tetragonal YSeF (space group P4/nmm) was studied in DFT-PBEsol, where its conduction-band effective mass equals 0.37 m0. cubic SrLu2Se4 (space group Fd-3m) was studied in DFT-r2SCAN, where its conduction-band effective mass equals 0.49 m0. monoclinic Ag4PbSiS6 (space group Cm) was studied in mBJ, where its conduction-band effective mass equals 0.34 m0. Within DFT-r2SCAN, tetragonal KCdF2Br (space group P4/mmm) is found to have a conduction-band effective mass of 0.37 m0. Within TASK, Cs3Rb3Au2Br4 (space group C2/m) (remark: doubtful) is found to have a conduction-band effective mass of 1.26 m0. monoclinic Cs3RbAu2AsP (space group Pm) was studied in DFT-r2SCAN, where its conduction-band effective mass equals 0.42 m0. monoclinic LuNbSe4 (space group P2/c) was studied in DFT-r2SCAN, where its conduction-band effective mass equals 1.12 m0. trigonal Zr3PtS3Se5 (space group P3m1) was studied in r2SCAN+rVV10, where its conduction-band effective mass equals 0.63 m0.